Computed values

Task: estimate the r2SCAN+D3(BJ)-ATM result for a neutral Zn monovacancy in Mg$_3$ZnO$_4$ (C2/m) (32-atom simulation cell).
Answer: net spin magnetization integrated over the cell 2 μB and highest spin magnetic moment among all atomic sites 0.289 μB

Q: What does GGA-PBEsol give for CoPdPt$_7$ (Fmm2)?
A: The magnetic moment is 0.44 μ_B/atom.